| formula | space group | case | method | density of states N(E) averaged over approximately EF ± 0.2 eV [states/eV per atom] | average in-plane normal stress (+ tensile, − compressive) [GPa] |
|---|---|---|---|---|---|
| NiCu2In4 | R-3m | +2% biaxial strain in the (0001) plane | AM05 | 0.434 | 1.871 |